{"compound": "gaseous GeMeI", "system": "name: iodo(methyl)germanium", "method": "binary-encounter-Bethe (BEB) theory on Hartree-Fock orbitals with an ωB97M-V threshold", "remark": "not checked against measurements", "total EI cross section (70 eV) [Å²]": 12.1, "total EI cross section (100 eV) [Å²]": 11.1, "total EI cross section (200 eV) [Å²]": 8.07, "total EI cross section (500 eV) [Å²]": 4.44, "total EI cross section (1000 eV) [Å²]": 2.62}
{"compound": "gaseous LuMe3", "system": "name: trimethyllutetium", "method": "binary-encounter-Bethe (BEB) theory on Hartree-Fock orbitals with an ωB97M-V threshold", "remark": "not checked against measurements; Hartree-Fock's electronic state may differ from DFT's", "total EI cross section (70 eV) [Å²]": 14.2, "total EI cross section (100 eV) [Å²]": 13.7, "total EI cross section (200 eV) [Å²]": 11.0, "total EI cross section (500 eV) [Å²]": 6.76, "total EI cross section (1000 eV) [Å²]": 4.30}
{"compound": "gaseous SeHMe", "system": "name: hydrido(methyl)selenium", "method": "binary-encounter-Bethe (BEB) theory on Hartree-Fock orbitals with an ωB97M-V threshold", "remark": "not checked against measurements", "total EI cross section (70 eV) [Å²]": 7.71, "total EI cross section (100 eV) [Å²]": 7.24, "total EI cross section (200 eV) [Å²]": 5.44, "total EI cross section (500 eV) [Å²]": 3.06, "total EI cross section (1000 eV) [Å²]": 1.82}
{"compound": "gaseous Ta(OEt)5", "system": "name: pentaethoxotantalum", "method": "binary-encounter-Bethe (BEB) theory on Hartree-Fock orbitals with an ωB97M-V threshold", "remark": "not checked against measurements; Hartree-Fock's electronic state may differ from DFT's", "total EI cross section (70 eV) [Å²]": 37.2, "total EI cross section (100 eV) [Å²]": 37.2, "total EI cross section (200 eV) [Å²]": 30.6, "total EI cross section (500 eV) [Å²]": 18.4, "total EI cross section (1000 eV) [Å²]": 11.3}
{"compound": "gaseous Ta(GeH3)Cl4", "system": "name: tetrachloro(germyl)tantalum", "method": "binary-encounter-Bethe (BEB) theory on Hartree-Fock orbitals with an ωB97M-V threshold", "remark": "not checked against measurements; Hartree-Fock's electronic state may differ from DFT's", "total EI cross section (70 eV) [Å²]": 19.9, "total EI cross section (100 eV) [Å²]": 19.1, "total EI cross section (200 eV) [Å²]": 14.7, "total EI cross section (500 eV) [Å²]": 8.46, "total EI cross section (1000 eV) [Å²]": 5.08}
{"compound": "gaseous GaMe(CF3)", "system": "name: methyl(trifluoromethyl)gallium", "method": "binary-encounter-Bethe (BEB) theory on Hartree-Fock orbitals with an ωB97M-V threshold", "remark": "not checked against measurements", "total EI cross section (70 eV) [Å²]": 9.56, "total EI cross section (100 eV) [Å²]": 9.89, "total EI cross section (200 eV) [Å²]": 8.70, "total EI cross section (500 eV) [Å²]": 5.68, "total EI cross section (1000 eV) [Å²]": 3.63}
{"compound": "gaseous MnCpF", "system": "name: (cyclopentadienyl)fluoromanganese", "method": "binary-encounter-Bethe (BEB) theory on Hartree-Fock orbitals with an ωB97M-V threshold", "remark": "not checked against measurements; its ionization threshold is unsure; Hartree-Fock's electronic state may differ from DFT's", "total EI cross section (70 eV) [Å²]": 13.9, "total EI cross section (100 eV) [Å²]": 13.9, "total EI cross section (200 eV) [Å²]": 11.6, "total EI cross section (500 eV) [Å²]": 7.19, "total EI cross section (1000 eV) [Å²]": 4.47}
{"compound": "gaseous GeCl2(OH)", "system": "name: dichloro(hydroxo)germanium", "method": "binary-encounter-Bethe (BEB) theory on Hartree-Fock orbitals with an ωB97M-V threshold", "remark": "not checked against measurements", "total EI cross section (70 eV) [Å²]": 10.5, "total EI cross section (100 eV) [Å²]": 10.2, "total EI cross section (200 eV) [Å²]": 8.05, "total EI cross section (500 eV) [Å²]": 4.69, "total EI cross section (1000 eV) [Å²]": 2.83}
{"compound": "gaseous MoF2(OH)", "system": "name: difluoro(hydroxo)molybdenum", "method": "binary-encounter-Bethe (BEB) theory on Hartree-Fock orbitals with an ωB97M-V threshold", "remark": "not checked against measurements; Hartree-Fock's electronic state may differ from DFT's", "total EI cross section (70 eV) [Å²]": 7.28, "total EI cross section (100 eV) [Å²]": 7.67, "total EI cross section (200 eV) [Å²]": 6.87, "total EI cross section (500 eV) [Å²]": 4.45, "total EI cross section (1000 eV) [Å²]": 2.81}
{"compound": "gaseous Pd(OH)2", "system": "name: dihydroxopalladium", "method": "binary-encounter-Bethe (BEB) theory on Hartree-Fock orbitals with an ωB97M-V threshold", "remark": "not checked against measurements; its ionization threshold is unsure; Hartree-Fock's electronic state may differ from DFT's", "total EI cross section (70 eV) [Å²]": 7.92, "total EI cross section (100 eV) [Å²]": 8.15, "total EI cross section (200 eV) [Å²]": 7.10, "total EI cross section (500 eV) [Å²]": 4.51, "total EI cross section (1000 eV) [Å²]": 2.83}
{"compound": "gaseous BClI2", "system": "name: chlorodiiodoborane", "method": "binary-encounter-Bethe (BEB) theory on Hartree-Fock orbitals with an ωB97M-V threshold", "remark": "not checked against measurements", "total EI cross section (70 eV) [Å²]": 14.5, "total EI cross section (100 eV) [Å²]": 13.4, "total EI cross section (200 eV) [Å²]": 9.92, "total EI cross section (500 eV) [Å²]": 5.50, "total EI cross section (1000 eV) [Å²]": 3.26}
{"compound": "gaseous BMe3(PH3)", "system": "name: trimethyl(phosphine)boron", "method": "binary-encounter-Bethe (BEB) theory on Hartree-Fock orbitals with an ωB97M-V threshold", "remark": "not checked against measurements", "total EI cross section (70 eV) [Å²]": 15.9, "total EI cross section (100 eV) [Å²]": 15.2, "total EI cross section (200 eV) [Å²]": 11.7, "total EI cross section (500 eV) [Å²]": 6.72, "total EI cross section (1000 eV) [Å²]": 4.03}
{"compound": "gaseous Sn(O)H", "system": "name: hydridooxotin", "method": "binary-encounter-Bethe (BEB) theory on Hartree-Fock orbitals with an ωB97M-V threshold", "remark": "not checked against measurements; its ionization threshold is unsure", "total EI cross section (70 eV) [Å²]": 5.60, "total EI cross section (100 eV) [Å²]": 5.31, "total EI cross section (200 eV) [Å²]": 4.09, "total EI cross section (500 eV) [Å²]": 2.36, "total EI cross section (1000 eV) [Å²]": 1.42}
{"compound": "gaseous NClBr2", "system": "name: dibromochloroamine", "method": "binary-encounter-Bethe (BEB) theory on Hartree-Fock orbitals with an ωB97M-V threshold", "remark": "not checked against measurements", "total EI cross section (70 eV) [Å²]": 12.3, "total EI cross section (100 eV) [Å²]": 11.8, "total EI cross section (200 eV) [Å²]": 9.08, "total EI cross section (500 eV) [Å²]": 5.20, "total EI cross section (1000 eV) [Å²]": 3.12}
{"compound": "gaseous SiH2I2", "system": "name: diiodosilane", "method": "binary-encounter-Bethe (BEB) theory on Hartree-Fock orbitals with an ωB97M-V threshold", "remark": "not checked against measurements", "total EI cross section (70 eV) [Å²]": 13.8, "total EI cross section (100 eV) [Å²]": 12.6, "total EI cross section (200 eV) [Å²]": 9.14, "total EI cross section (500 eV) [Å²]": 4.99, "total EI cross section (1000 eV) [Å²]": 2.93}
{"compound": "gaseous AsH2(NHtBu)", "system": "name: (tert-butylamino)arsine", "method": "binary-encounter-Bethe (BEB) theory on Hartree-Fock orbitals with an ωB97M-V threshold", "remark": "not checked against measurements", "total EI cross section (70 eV) [Å²]": 17.4, "total EI cross section (100 eV) [Å²]": 16.8, "total EI cross section (200 eV) [Å²]": 13.1, "total EI cross section (500 eV) [Å²]": 7.60, "total EI cross section (1000 eV) [Å²]": 4.58}
{"compound": "gaseous SiH2(PH3)", "system": "name: dihydrido(phosphine)silicon", "method": "binary-encounter-Bethe (BEB) theory on Hartree-Fock orbitals with an ωB97M-V threshold", "remark": "not checked against measurements", "total EI cross section (70 eV) [Å²]": 9.47, "total EI cross section (100 eV) [Å²]": 8.65, "total EI cross section (200 eV) [Å²]": 6.27, "total EI cross section (500 eV) [Å²]": 3.43, "total EI cross section (1000 eV) [Å²]": 2.02}
{"compound": "gaseous InH3(NMe3)", "system": "name: trihydrido(trimethylamine)indium", "method": "binary-encounter-Bethe (BEB) theory on Hartree-Fock orbitals with an ωB97M-V threshold", "remark": "not checked against measurements", "total EI cross section (70 eV) [Å²]": 15.4, "total EI cross section (100 eV) [Å²]": 15.1, "total EI cross section (200 eV) [Å²]": 12.1, "total EI cross section (500 eV) [Å²]": 7.27, "total EI cross section (1000 eV) [Å²]": 4.46}
{"compound": "gaseous Cu(acac)(CO)", "system": "name: (acetylacetonato)(carbonyl)copper", "method": "binary-encounter-Bethe (BEB) theory on Hartree-Fock orbitals with an ωB97M-V threshold", "remark": "not checked against measurements; Hartree-Fock's electronic state may differ from DFT's", "total EI cross section (70 eV) [Å²]": 17.7, "total EI cross section (100 eV) [Å²]": 18.3, "total EI cross section (200 eV) [Å²]": 16.0, "total EI cross section (500 eV) [Å²]": 10.3, "total EI cross section (1000 eV) [Å²]": 6.54}
{"compound": "gaseous CrBr2", "system": "name: chromium dibromide", "method": "binary-encounter-Bethe (BEB) theory on Hartree-Fock orbitals with an ωB97M-V threshold", "remark": "not checked against measurements; its ionization threshold is unsure; Hartree-Fock's electronic state may differ from DFT's", "total EI cross section (70 eV) [Å²]": 11.2, "total EI cross section (100 eV) [Å²]": 10.6, "total EI cross section (200 eV) [Å²]": 8.18, "total EI cross section (500 eV) [Å²]": 4.76, "total EI cross section (1000 eV) [Å²]": 2.88}
{"compound": "gaseous RuBr3", "system": "name: ruthenium tribromide", "method": "binary-encounter-Bethe (BEB) theory on Hartree-Fock orbitals with an ωB97M-V threshold", "remark": "not checked against measurements; Hartree-Fock's electronic state may differ from DFT's", "total EI cross section (70 eV) [Å²]": 15.9, "total EI cross section (100 eV) [Å²]": 15.1, "total EI cross section (200 eV) [Å²]": 11.6, "total EI cross section (500 eV) [Å²]": 6.69, "total EI cross section (1000 eV) [Å²]": 4.02}
{"compound": "gaseous CBr3I", "system": "name: tribromoiodomethane", "method": "binary-encounter-Bethe (BEB) theory on Hartree-Fock orbitals with an ωB97M-V threshold", "remark": "not checked against measurements", "total EI cross section (70 eV) [Å²]": 18.3, "total EI cross section (100 eV) [Å²]": 17.1, "total EI cross section (200 eV) [Å²]": 12.7, "total EI cross section (500 eV) [Å²]": 7.11, "total EI cross section (1000 eV) [Å²]": 4.22}
{"compound": "gaseous GeH2(CF3)", "system": "name: dihydrido(trifluoromethyl)germanium", "method": "binary-encounter-Bethe (BEB) theory on Hartree-Fock orbitals with an ωB97M-V threshold", "remark": "not checked against measurements", "total EI cross section (70 eV) [Å²]": 7.62, "total EI cross section (100 eV) [Å²]": 7.81, "total EI cross section (200 eV) [Å²]": 6.74, "total EI cross section (500 eV) [Å²]": 4.27, "total EI cross section (1000 eV) [Å²]": 2.68}
{"compound": "gaseous AlBr2", "system": "name: aluminium dibromide", "method": "binary-encounter-Bethe (BEB) theory on Hartree-Fock orbitals with an ωB97M-V threshold", "remark": "not checked against measurements", "total EI cross section (70 eV) [Å²]": 10.9, "total EI cross section (100 eV) [Å²]": 10.0, "total EI cross section (200 eV) [Å²]": 7.37, "total EI cross section (500 eV) [Å²]": 4.06, "total EI cross section (1000 eV) [Å²]": 2.40}